Computed values

formula & system & functional & remark & Arrhenius pre-exponential of the diffusivity as log10(D0 in cm²/s), q = +1, T = 100–400 °C \\
\hline
amorphous gallium zinc oxide (Ga:Zn = 1:5 in atomic ratio) with interstitial hydrogen & 150-atom sample no. 7 & HSE06 + transition-state theory with r2SCAN prefactors & a learned potential made the glass; the activation energy is too high, to judge by measurements & -0.9 \\